Q: What does GGA-PBEsol give for InCuZr (P6$_3$/mmc, no. 194)?
A: The formation energy from the elements is -0.3 eV/atom.

Task: estimate the GGA-PBEsol result for CuV$_2$S$_4$ (Imm2, no. 44) (at 5 GPa).
Answer: lowest Γ-point phonon frequency excluding acoustic modes (imaginary reported as negative) 52.05 cm-1